First-principles data

| formula | space group | case | theory | remark | result |
|---|---|---|---|---|---|
| amorphous mixed oxide of indium, gallium and zinc in the atomic proportions 3:1:1 | - | O atom (neighbours Zn at 2.07 Å (which has 4 O), In at 2.10 Å (5 O), In at 2.27 Å (4 O), In at 2.29 Å (6 O); 1.7 Å from the defect) at an O vacancy (charge +2; the missing O was bonded to 2 In and 2 Zn; nearest metals In at 2.0 Å, In at 2.2 Å, Zn at 2.6 Å, Zn at 2.9 Å and Zn at 3.1 Å), broadening = 1 eV, energy calibrated to expt. ZnO peak | LAK with a full core hole on r2SCAN geometries | not checked against measurements; a learned potential made the glass; includes a lasting rearrangement of the glass | X-ray absorption cross-section σ at O K-edge peak 1 of 4 0.94 Mb; σ<sub>peak</sub> (O K-edge, 2nd of 4 peaks) 0.68 Mb; σ<sub>abs</sub> at the 3rd of 4 O K-edge peaks 0.54 Mb; O K-edge absorption cross section at the 4th of 4 peaks 0.46 Mb |
| product complex of the gas-phase protolysis MoHCp(CO)3 + CH3OH → MoH(CH3O)(CO)3 + CpH | - | spin multiplicity 1 | r2SCAN-D4//ωB97X-D3(BJ) | not checked against measurements | relative enthalpy at 298 K (vs. separated reactants) 146.4 kJ mol⁻¹ |
| OH-covered a-SiO<sub>2</sub> with 4.1 OH sites per nm² | - | reaction O-H* + O-Zr(OH)3* → (O)2Zr(OH)2* + H2O (condensation; following O-H* + ZrCl4 → O-ZrCl3* + HCl and then O-ZrCl3* + H2O → O-ZrCl2(OH)* + HCl and then O-ZrCl2(OH)* + H2O → O-ZrCl(OH)2* + HCl and then O-ZrCl(OH)2* + H2O → O-Zr(OH)3* + HCl; the grafted Zr is bonded to one O and one OH of the surface), A<sub>cell</sub> = 1.45 nm² | r2SCAN+rVV10 | not checked against measurements; may be largely strain; one patch of a glass that a learned potential made | energy of reaction including desorption of the gaseous product 0.51 eV; energy change to the adsorbed products, before desorption -0.06 eV; energy cost of releasing the product molecule from the surface into the gas phase 0.58 eV |
| AlAs (F-43m) with Si on 3.12% of the Al sites (6.8×10²⁰ cm⁻³) | - | periodic array of neutral dopants, at the undoped r2SCAN lattice, no spin-orbit coupling | TASK on r2SCAN geometries | not checked against measurements | Fermi velocity relative to that of the undoped band, corrected for supercell zone folding 0.87; Fermi-surface spectral weight of the unfolded band 81 %; relative Si weight in the band's Fermi-surface states 12 %; Fermi-surface band character from the original atom on the dopant site, before substitution 1.7 % |
| zinc-blende Si<sub>0.5</sub>Ge<sub>0.5</sub> | - | interstitial H complexed with a Si monovacancy, ordered alloy, total magnetic moment 1 μB for q = 0 and 2 μB for q = -1 | DD-r2SCAN | the spin is unsure | mass-weighted structural difference ΔQ = (Σ m<sub>i</sub> ΔR_i²)^½ between charge states 0 and -1 3.40 amu^½ Å; peak atomic displacement for the 0/-1 charge-state pair 0.21 Å |
| amorphous mixed oxide of indium, gallium and zinc in the atomic proportions 3:2:1 | - | Ga atom (bonded to 5 O; 3.64 Å from the defect) at an O vacancy (charge 0; the missing O was bonded to 1 In and 2 Ga; nearest metals Ga at 1.5 Å, In at 1.9 Å, Ga at 2.2 Å, Ga at 3.4 Å and Ga at 3.5 Å) | LAK on r2SCAN geometries | such values missed their lab check; a learned potential made the glass | C_Q(⁷¹Ga) 12.8 MHz |
| otherwise H-covered Si(110) | - | reaction Ge2H5* + H* → GeH2* + GeH4(g) (elimination from an adsorbed fragment; the group's GeH3 leaves with the other site's H, and its Ge atom bonds to that site) at two bonded surface atoms (Si-Ge2H5 and Si-H), 1.25 nm² cell | RPBE//r2SCAN+rVV10 | not checked against measurements | energy of reaction including desorption of the gaseous product 1.40 eV; energy change to the adsorbed products, before desorption 1.48 eV; energy cost of releasing the product molecule from the surface into the gas phase -0.08 eV |
| wurtzite AlN | P6<sub>3</sub>mc, #186 | O substituting for N, overall spin moment 0 μB when the defect charge is +1, 1 μB when it is 0 | HISS | one charge is never the lowest (negative U); this method missed its lab check | (+1/0) thermodynamic transition level above the valence band edge 5.94 eV; (+1/0) thermodynamic transition level below the conduction band edge 0.68 eV |
| the reaction CH3CH2I* → C2H5* + I* on Ru(0001) precovered with 1.3 dmpd per nm² | - | 1.59 nm² cell, dmpd: 2,4-dimethylpentadienyl | optB88-vdW//rev-vdW-DF2 | the same calculation in rev-vdW-DF2 missed its lab check on clean surfaces' barriers; the clean surface's cell may differ in width; further bonds break past the saddle | difference in gas-referenced transition-state energy between the covered and clean surfaces (covered − clean) 0.17 eV |
| (Sr, Hf)-codoped w-AlN with Sr on 4.17% and Hf on 4.17% of cation sites | - | zero stress, single Al<sub>44</sub>Sr<sub>2</sub>Hf<sub>2</sub>N<sub>48</sub> SQS, homogeneous polarization switching via the nonpolar h-BN-like phase | LDA | not checked against measurements | polarization switching barrier 199.9 meV per formula unit; E<sub>reversed</sub> − E<sub>initial</sub> (dopants fixed in place) 12.3 meV per formula unit; P<sub>s</sub> = ΔP/2 along the c axis 129.3 μC cm⁻² |
| tetragonal (P42/nmc) HfO2 with La on 6.25% of the cation sites and compensating vacancies on 1.56% of the O sites, with the dopants filling adjacent cation planes in turn, normal to the polar phase's b axis | - | stress-free, Hf30La2O63 cell | PBEsol | the same calculation in r2SCAN+rVV10 missed its lab check; the tetragonal cell is distorted, and is tetragonal only on average | energy relative to the polar o-phase (Pca2_1) 25.7 meV per formula unit |
| breaking of the Si-N bond of Si(SiH<sub>3</sub>)<sub>2</sub>(NH<sub>2</sub>)-NHSiH<sub>3</sub> by OH⁻ in water (silicon-rich nitride cluster model) | - | 3 added explicit waters, c(etchant) = 1 mol/L, along the associative path | ωB97M-V/C-PCM//B3LYP-D4 | this method missed its lab check | G(reactant complex) − G(separated reactants) at 25 °C 30.0 kJ mol⁻¹; Gibbs free energy change at 25 °C from the separated reactants to transition state 1 (Si-O bond-forming step) 45.2 kJ mol⁻¹; G(first intermediate, adduct) − G(separated reactants) at 25 °C 10.1 kJ mol⁻¹; relative Gibbs energy of TS2 (hydrogen transfer, 25 °C, separated reactants as zero) 31.9 kJ mol⁻¹; G(INT2, adduct) − G(separated reactants) at 25 °C 9.4 kJ mol⁻¹; ΔG(TS3, Si–O formation) vs. separated reactants at 25 °C 48.3 kJ mol⁻¹ |
| cubic CaF<sub>2</sub> | - | O substituting for F complexed with La substituting for Ca, charge 0, C3v symmetry, local vibrational mode: the only one, mainly a stretch of La-O | PBEsol at r2SCAN's lattice | - | harmonic wavenumber 536 cm⁻¹ |
| capacitor at V = 0 (film: wurtzite Ga<sub>0.67</sub>Sc<sub>0.33</sub>N (0001), both electrodes: NiSi<sub>2</sub> (111) with Si termination) | - | 8 cation planes thick, ordered alloy with zigzag chains of the rarer cation, fluorite-type NiSi2 strained to fit the film, abrupt single-domain model, at the interface that the polarization points toward | r2SCAN+rVV10 | not checked against measurements | distance between the film's outermost cation plane and the first electrode plane 2.36 Å; corrugation of the electrode plane nearest the film 0.14 Å; net Bader charge on the half of the electrode adjacent to the interface -2.17 e/nm²; average Bader charge per N atom in the film's outermost N layer -1.64 e; furthest extent of the film's nitrogen beyond its last cation layer towards the electrode -0.59 Å |
| regular Hf atom (as a self-trapping site) near the interface of amorphous HfO2 on amorphous In3GaZn2O8 | - | distance to interface 1 = 2.4 Å, in a-HfO<sub>2</sub>, O coordination number 6 | HSE06 | one site in one model; the glass itself may hold the carrier; includes a wider rearrangement of the stack; involves a charge at which the stack's own anions bond to each other; not converged with the cell's size; this method missed its lab check; includes rebonding | mass-weighted atomic displacement on charge capture or emission, ΔQ (+2/0) 15.0 amu^½ Å |
| amorphous Ga2O3 | - | O atom (bonded to 3 Ga; 3.10 Å from the defect) at an O vacancy (charge +2; the missing O was bonded to 3 Ga; nearest metals Ga at 1.9 Å, Ga at 1.9 Å, Ga at 2.0 Å, Ga at 3.1 Å and Ga at 3.2 Å) | LAK on r2SCAN geometries | such values missed their lab check; a learned potential made the glass | C_Q(¹⁷O) 6.16 MHz |
| N on O's site near the interface of Al2O3 on GaN(0001) | - | 1.8 Å into the amorphous Al2O3 from interface 2, the N face, (000-1), of GaN against Al2O3, at a site bonded to 3 Al | TASK | one site in one model; includes a wider rearrangement of the stack; the same calculation in HSE06 missed its lab check | U_eff = E(q+1) + E(q−1) − 2E(q) at q = +2 0.91 eV; U_eff = E(q+1) + E(q−1) − 2E(q) at q = +1 -0.21 eV |
| C-type Y<sub>2</sub>O<sub>3</sub> | - | interstitial O complexed with Si substituting for Y, charge +1, C1 symmetry, local vibrational mode: the 3rd highest of 5 | r2SCAN | - | fraction of the mode's kinetic energy on an O atom 1.65 Å from the defect's Si (larger fraction of 2 such atoms) 0.37; KE(defect Si)/KE(mode) 0.36; proportion of the vibrational mode's kinetic energy carried by an O neighbour 1.65 Å away from the Si of the defect (lesser share of 2 such neighbours) 0.12; modal KE fraction (O neighbor, 1.47 Å from defect O) 0.07; KE(defect O)/KE(mode) 0.06; angle between ⟨110⟩ and the displacement of the defect Si atom 9 degrees |
| the aqueous equilibrium [Cd(CH2N5)(H2O)5]⁺ ⇌ [Cd(CH2N5)(OH)(H2O)4] + H⁺ | - | ligand, in any protonation state: 5-aminotetrazolate | LC-ωPBE-D3(BJ)/SMD//B3LYP-D4 with no outer waters and a literature proton hydration energy | the same calculation in ωB97M-V/SMD missed its lab check; the method's mean absolute error on like measurements is 4.1 log units | pKa (25 °C) 11.6 |
| unsaturated bond on a Si atom bonded to three C atoms, close to the interface of SiO<sub>2</sub> on 4H-SiC(1-100) | - | 0.2 Å into the 4H-SiC from interface 1, total charge 0, reaction: Si• + H2O → Si-OH + H | RPBE + transition-state theory with a kT/h prefactor | one path at one site in one model; the products have a lower arrangement; not checked against measurements | zero-point-corrected log10 of the reverse reaction rate in s⁻¹ at 125 °C 8.3; zero-point-corrected log10 of the reverse reaction rate in s⁻¹ at 400 °C 10.4 |
| TiSi2 | Cmcm | C49 structure, axes a < c < b, in tension along [010], other stresses relaxed | r2SCAN | - | length of the most stretched Ti–Si bond at 12.5% tensile strain 3.024 Å; length of the most stretched Ti–Si bond at 15% tensile strain 3.075 Å; length of the most stretched Ti–Si bond at 17.5% tensile strain 3.131 Å; length of the most stretched Ti–Si bond at 20% tensile strain 3.193 Å; length of the most stretched Ti–Si bond at 22.5% tensile strain 3.268 Å; length of the most stretched Ti–Si bond at 23.8% tensile strain 3.308 Å |
| amorphous In-Zn oxide (In:Zn = 2:1) | - | In atom (bonded to 6 O at 2.09 to 2.35 Å), defect-free, quenched sample 5 | LAK on r2SCAN geometries | such values missed their lab check, which had only other elements; a learned potential made the glass | quadrupole coupling constant C_Q of ¹¹⁵In 158 MHz |
| initially adsorbate-free Mo(100) slab with N added at an areal density of 10.1 nm⁻² | - | recoil ejection of Mo from the surface, one trajectory following a 7.634 eV push of Mo directly away from the surface along its normal, 9 Mo-Mo and 4 Mo-N bonds holding it, 0.25 Å beneath the uppermost atom, 0.79 nm² cell at 0 K | r2SCAN molecular dynamics | - | normal kinetic energy of the Mo atom at 176.58 fs 0.54 eV; normal kinetic energy of the Mo atom at 227.11 fs 0.40 eV |
| amorphous mixed oxide of indium, gallium and zinc in the atomic proportions 1:1:2 | - | O atom (bonded to 2 Ga and 2 Zn; 3.53 Å from the defect) at an O vacancy with one H 4.8 Å away (charge -1; as H on metal; the missing O was bonded to 1 In and 2 Zn; the metals nearest to the vacant site are In at 1.4 Å, Zn at 2.0 Å, Zn at 2.5 Å, Zn at 3.1 Å and Zn at 3.3 Å) | r2SCAN | not checked against measurements; a learned potential made the glass; metals trap two of the electrons, and in HSE06 such forms are almost never as stable as charge +1; without the cell's charged background, about 0.2 eV higher per unit of positive charge; with the core hole its sign may differ | initial-state contribution to the O 1s binding energy shift from the average over O atoms in the defect-free film 0.37 eV; initial-state contribution to the O 1s binding energy shift, referenced to the same atom with no defect present -0.06 eV |
| SiH<sub>4</sub> adsorbed on a silicon-terminated TaSi<sub>2</sub>(10-12) slab precovered with 6.5 iodine atoms per nm² | - | slab cell with a surface area of 1.53 nm² | optB88-vdW//rev-vdW-DF2 | the same calculation in rev-vdW-DF2 missed its lab check on clean surfaces; the surface itself rearranges; an adsorbed state may be short-lived; the search may have missed a lower arrangement of the layer; the clean surface was searched harder than the layer; it binds differently on the clean surface | ΔΔE_ads vs. clean surface (positive = weaker binding) 0.42 eV |
| rutile TiO2 | P42/mnm | Tc on Ti's site, charge +1, spin 1, about C2 symmetry, nucleus: Ti with 6 O at 1.88 to 2.03 Å, 3.01 Å from the atom with the most spin, mean of 2 alike | r2SCAN on HSE06 geometries | hardly checked against measurements for such a metal; in a test radical the isotropic part was over 25% off the all-electron value | isotropic part of the ⁴⁷Ti hyperfine tensor -5.45 MHz; ⁴⁷Ti anisotropic hyperfine coupling b (A∥ = a + 2b) -0.37 MHz |
| amorphous mixed oxide of indium, gallium and zinc in the atomic proportions 2:1:1 | - | In atom (bonded to 4 O and 1 H; to 5 O without the defect; 1.86 Å from the defect) at an O vacancy holding two H (charge 0; as two H on metals; the missing O was bonded to 1 In, 2 Ga and 1 Zn; nearest metals Ga at 1.7 Å, Zn at 1.8 Å, In at 2.2 Å, Ga at 3.1 Å and In at 3.7 Å) | HSE06 on r2SCAN geometries | such values missed their lab check, which had only other elements; a learned potential made the glass | quadrupole coupling constant C_Q of ¹¹⁵In 230 MHz |
| amorphous In-Ga-Zn oxide (In:Ga:Zn = 1:3:6) | - | O atom (bonded to 1 In, 1 Ga and 1 Zn; 3.52 Å from the defect) at interstitial H (charge +1; as a hydroxyl; nearest metals Zn at 2.5 Å, Zn at 2.5 Å, Zn at 2.6 Å, Ga at 3.1 Å and In at 3.6 Å) | LAK on r2SCAN geometries | such values missed their lab check; a learned potential made the glass; includes a lasting rearrangement of the glass | C_Q(¹⁷O) 4.71 MHz |
| diffusion of the pair of substitutional Cu and a vacancy on Si sites along the coincidence interface of tetragonal WSi2(110) with Ti-terminated TiN(111) | - | matched at 4:9 surface cells, rotated by 0.2°, TiN strained by 1.2% and 0.4% | RPBE | the same calculation in r2SCAN missed its lab check; an idealized interface | segregation energy of the defect from the WSi<sub>2</sub> lattice interior (negative = trapped at the boundary) -0.47 eV |
| an antiparallel bilayer of GaSe-type AlS on PtS2 in AbC AccA stacking | - | sites lettered from the bottom, anions in capitals, strained to a common lattice | r2SCAN+rVV10 | not checked against measurements | valence-band maximum (VBM) energy referenced to the upper vacuum level, at a fraction 0.27 of the path from Γ to K -6.135 eV; layer-projected weight of the valence band maximum (VBM) on layer 1 from the bottom 57 %; layer-projected weight of the valence band maximum (VBM) on layer 2 from the bottom 43 %; CBM with respect to the top-surface vacuum level (at 0.46 of the distance from Γ to M) -4.422 eV; contribution of layer 1 from the bottom to the conduction band minimum 98 %; contribution of layer 2 from the bottom to the conduction band minimum 2 % |
| monoclinic HfO<sub>2</sub> | P2<sub>1</sub>/c, #14 | Nb substituting for Hf complexed with C substituting for O, charge +2, spin 1/2, on the O site with 3 Hf at a mean 2.08 Å, about C1 symmetry, nucleus: Nb with 6 O at 1.99 to 2.19 Å and 1 C at 2.02 Å, part of the defect, 2.02 Å from the atom with the most spin | HSE06 | transition-metal guests' couplings missed their lab check; the orbital term is left out, and may be large | axial part (A∥ − A<sub>iso</sub>)/2 of the niobium-93 hyperfine tensor -13.8 MHz |
| Langmuir-Hinshelwood step hfac* + NH<sub>3</sub>* → Hhfac* + NH<sub>2</sub>* on Ir(100) | - | Hhfac: hexafluoroacetylacetone (enol), hfac: hexafluoroacetylacetonate | r2SCAN+rVV10//rev-vdW-DF2 | the same calculation in rev-vdW-DF2 missed its lab check; a lower minimum lies just before the saddle | E<sub>TS</sub> − E<sub>IS</sub>, with the reactants adsorbed separately as the initial state 0.93 eV |